formula & system & functional & remark & result \\
\hline
isolated iridium adatom on the (111) surface of gold subjected to 1.5% tensile biaxial strain & - & DFT (PBEsol) & not checked against measurements; functionals disagree on its spin & hopping diffusion barrier in the easiest direction 0.166 eV; barrier for exchange with a surface atom 0.730 eV \\
non-crystalline Hf₀.₅Zr₀.₅O₂ layer over a non-crystalline SiO₂ underlayer & Zr atom (bonded to 6 O at 2.03 to 2.44 Å; 2.1 Å from the defect's centre; 4.8 Å into the amorphous Hf0.5Zr0.5O2 from the other interface) at an O vacancy (charge 0; 5.6 Å into the amorphous Hf0.5Zr0.5O2 from the interface) in a stack & HSE06 ΔSCF & atoms' shifts narrowly missed their lab check; one small model of the interface; includes a wider rearrangement of the stack & core-level Zr 3d binding-energy shift (relative to the same atom without the defect) -1.58 eV \\